Calculated properties

Interstitial Au in 4H-SiC in P63mc (in its lowest form at each charge) was studied in r2SCAN (remark: not checked against measurements), where its relaxation volume in charge state -1 with the Fermi level at the valence band maximum equals 21.4 Å3, its relaxation volume ΔV$_{rel}$ of the -1 charge state, Fermi energy at the conduction band edge equals 21.0 Å3, its formation energy shift per percent of tensile biaxial (001) strain, q = -1, at E$_{F}$ = E$_{V}$ equals -429 meV/%, its strain sensitivity of the defect formation energy under [100] uniaxial tensile stress, signed minimum over orientations (q = -1, Fermi level at VBM) equals -176 meV/% and its upper limit over orientations of the formation energy vs. tensile strain slope, uniaxial stress along [100], charge -1, Fermi energy at the valence band edge equals -169 meV/%.
gaseous CHF2CF2CH2F⁻ (doublet, in loosely held pieces, anion of: 1,1,2,2,3-pentafluoropropane) was studied in ωB97X-D3(BJ) (remark: the ion is at best metastable), where its d$_{min}$(C–F) equals 1.380 Å, its d$_{min}$(C–H) equals 1.084 Å and its shortest C-C distance equals 1.474 Å.
Within RPBE + defect scattering theory, the palladium self-interstitial in AlPd in #198 (remark: not checked against measurements) is found to have a Δρ$_{0}$/c in the dilute limit of 20.2 μΩ cm per at.%.
the gas-phase addition MoOCl3 + SiH4 → Mo(SiH3)(OH)Cl3 was studied in PBE0-D3(BJ)//ωB97X-D3(BJ) (remark: not checked against measurements), where its enthalpy of the doublet transition state relative to the separated reactants at 298 K equals 129.6 kJ/mol.
Within PBE0-D3(BJ)/SMD//B3LYP-D4 with no outer waters, the aqueous equilibrium [SbF2(OH)(H2O)2] + HF ⇌ [SbF3(H2O)2] + H2O (remark: not checked against measurements, and ωB97M-V/SMD's mean absolute error on binding constants is 8.1 log units) is found to have a base-10 logarithm of the equilibrium constant at 25 °C of 5.8.
V-doped 2H-WS$_{2}$ (P63/mmc) with 2% of W sites substituted (3.7×10²⁰ cm⁻³) (periodically doped bulk layered solid, neutral dopants, cell held at the pristine r2SCAN+rVV10 size and shape, no spin-orbit interaction) was studied in r2SCAN on r2SCAN+rVV10 geometries (remark: not checked against measurements), where its rigid-band E$_{V}$ − E$_{F}$ of the undoped host at the same hole density equals 0.268 eV and its g(E$_{F}$) of the undoped host in the rigid-band model at equal hole concentration equals 2.1e+21 per eV per cm³.
Within ωB97M-V//r2SCAN+rVV10, the reaction Ca* + TiCl4(g) → [1 Ti in Ca's place, with 2 Cl adsorbed]* + CaCl2(g) at a top Ca atom (originally bonded to 5 O) on clean CaO(100) (surface area of 1.37 nm² per cell) (remark: not checked against measurements) is found to have a ΔE$_{conv}$ of -2.45 eV.
GB self-diffusion in hcp Ru (along the (11-24)[1-100] symmetric tilt GB) was studied in RPBE (remark: the same calculation in r2SCAN missed its lab check), where its vacancy formation energy of Ru equals 1.42 eV and its self-interstitial formation energy in Ru equals 1.26 eV.
Within r2SCAN+rVV10, an unsupported (011) nanosheet comprising 8 cationic layers of orthorhombic Pca21-HfO$_{2}$ (polar c direction, ε$_{∥}$ = -3% (biaxial), both faces bare) (remark: not checked against measurements; it may have no barrier to the lower form; only metastable) is found to have an average cation Bader charge in cation layer 7 (counted from the positive polar surface) of 2.63 e and an average cation Bader charge in cation layer 8 (counted from the positive polar surface) of 2.60 e.
Within harmonic transition-state theory on r2SCAN+rVV10//rev-vdW-DF2, the reaction NbI5* + SiH3* → NbI4* + SiH3I* on Si-terminated NbSi2(10-12) (remark: the same calculation in rev-vdW-DF2 missed its lab check on barriers; the surface itself rearranges; only an estimate, as no saddle converged) is found to have a log10 k$_{b}$ (s⁻¹ per site, unit coverages) at 300 °C of 1.5.
OZr$_{3}$ in #155 (at the r2SCAN equilibrium geometry) was studied in HSE06 + Boltzmann transport with a constant relaxation time (remark: the same calculation in r2SCAN missed its lab check on Hall coefficients for a constant mean free path; so anisotropic that a polycrystal's value can lie far from the mean), where its ordinary Hall effect (OHE) coefficient in a weak a-axis magnetic field at 295 K (negative for electrons) equals -12.1 ×10⁻¹⁰ m³/C, its low-field ordinary R$_{H}$ (295 K, H ∥ c) equals -2.02 ×10⁻¹⁰ m³/C and its directionally averaged low-field Hall coefficient R$_{0}$ at T = 295 K equals -8.72 ×10⁻¹⁰ m³/C.
Rh at an Ir site in a-Ir$_{45}$Ta$_{55}$ (mean of the per-site values) was studied in r2SCAN (remark: this method missed its lab check; a learned potential made the glass; only 2 sites gave a value; sites were chosen for an easy hop of the host's atom), where its vacancy-assisted diffusion activation energy measured from the Ir self-diffusion value (difference of migration barriers, less the binding to the vacancy) equals -0.10 eV.
Within r2SCAN, a stack of Al2O3 on Ga-terminated GaAs(001) (interface 1, the upper cation-terminated (001) face of GaAs against Al2O3) (remark: one small model of the interface; the same calculation in HSE06 missed its lab check) is found to have a valence band edge of GaAs relative to that of amorphous Al$_{2}$O$_{3}$ of 2.14 eV and a conduction band step going from GaAs up to amorphous Al$_{2}$O$_{3}$ of 1.38 eV.
Pt grown pseudomorphically on the clean MgO(100) surface (3 atomic layers) was studied in r2SCAN+rVV10, where its work function equals 5.71 eV, its closest film–substrate contact to O, first film layer equals 2.34 Å, its net Bader charge per atom of the first layer equals -0.21 e, its layer-resolved Hirshfeld spin moment per atom of the top layer, absolute value equals 0.55 μB and its d-band center of the top layer relative to the Fermi level equals -2.14 eV.
Si-O bond breaking by NH$_{2}$O⁻(aq) in SiO$_{2}$ modeled as a Si(OH)$_{2}$F-OSiH$_{3}$ cluster (with 3 extra explicit water molecules and 1 M etchant, via an associative route) was studied in LC-ωPBE-D3(BJ)/SMD//B3LYP-D4 (remark: this method missed its lab check), where its free energy of the pre-reaction complex with respect to the isolated reactants at 25 °C equals -39.7 kJ/mol, its ΔG of TS1 for Si-O bond formation at 25 °C with respect to the separate reactants equals 1.2 kJ/mol, its free energy ΔG of the reaction intermediate referenced to infinitely separated reactants (adduct, 25 °C) equals -29.4 kJ/mol, its ΔG(isolated reactants → transition state 2) for cleavage of the Si–O bond at 25 °C equals 28.7 kJ/mol and its relative Gibbs energy of the post-reaction complex (25 °C, separated reactants as zero) equals -10.0 kJ/mol.
The band of the antisymmetric Si-H stretch of SiH3 bonded to Si (one mode per cell) at the reacting site after the step Si2H6(g) → Si2H5* + H* (at two bonded surface atoms (bare Ge and bare Ge)) on otherwise H-covered Si(110) (1.3 nm² cell) was studied in rev-vdW-DF2 (remark: not checked against measurements; the product may have lower forms), where its surface-normal component of the infrared intensity per cell equals 1.9 km/mol.